{"formula": "C1 N4 Si2", "sg": "Aea2, #41", "case": "sodium-for-silicon substitution (Na_Si)", "xc": "DD-RSH-CAM", "Na–N nearest-neighbour bond length for charge +3 [Å]": 2.45, "off-center displacement of Na (charge state +3) [Å]": 3.18, "Na–N nearest-neighbour bond length for charge 0 [Å]": 2.36, "off-center displacement of Na (charge state 0) [Å]": 1.86, "Na–N nearest-neighbour bond length for charge -1 [Å]": 2.27, "off-center displacement of Na (charge state -1) [Å]": 0.94}